DFT results

Q: What does HSE06 on r2SCAN geometries give for an O atom (bonded to 1 In, 1 Ga and 1 Zn; to 1 In, 2 Ga and 1 Zn without the defect; 2.63 Å from the defect) at an O vacancy holding one H (charge +1; as H on metal; the missing O was bonded to 1 In, 1 Ga and 1 Zn; nearest metals Zn at 2.0 Å, Ga at 2.0 Å, In at 2.5 Å, Ga at 2.7 Å and Ga at 3.1 Å) in amorphous InGaZnO₄ (remark: such values missed their lab check; a learned potential made the glass; the sign means little, as η is near 1)?
A: The quadrupole coupling C_Q of ¹⁷O is -3.65 MHz.